First-principles data

Crystal & Space group & System & Theory & Remark & Substitution energy [eV] \\
\hline
X1-lutetium oxyorthosilicate & - & substitutional Ga on the Si site (Ga$_{\mathrm{Si}}$), 1/4 substitution & r2SCAN+rVV10 & - & 5.65 \\
As$_{5}$P & Aem2, no. 39 & substitutional Te on the P site (Te$_{\mathrm{P}}$), 1/6 substitution & vdW-DF-cx & doubtful: it includes the strain energy of another functional's geometry & 0.27 \\
Ti2Rh & I4/mmm & Pd substituting for Rh, 1 in 9 & PET-OMat-S (machine-learned potential) & - & 0.56 \\
GaPdY$_{2}$ & Fm$\bar{3}$m, no. 225 & substitutional La on the Y site (La$_{\mathrm{Y}}$), 1/16 substitution & MACE-MPA-0 (machine-learned potential) & - & 0.28 \\
MoTaV$_{2}$S$_{8}$ & P$\bar{6}$m2, no. 187 & substitutional Cl on the S site (Cl$_{\mathrm{S}}$) (site 4 of 4), 1/24 substitution & r2SCAN+D3(BJ) & - & -0.61 \\
Te$_{4}$O$_{9}$ & R$\bar{3}$, no. 148 & substitutional Pd on the Te site (Pd$_{\mathrm{Te}}$) (6-fold site), 1/8 substitution & r2SCAN & doubtful: it includes the strain energy of another functional's geometry & 5.21 \\
Al$_{3}$InB$_{2}$P$_{6}$ & P3m1, no. 156 & substitutional Si on the Al site (Si$_{\mathrm{Al}}$) (site 1 of 3), 1/9 substitution & SevenNet-0 (machine-learned potential) & - & 0.57 \\
Cr$_{5}$CuSe$_{8}$ & I$\bar{4}$m2, no. 119 & substitutional Co on the Cr site (Co$_{\mathrm{Cr}}$) (4-fold site), 1/10 substitution & r2SCAN & - & 0.68 \\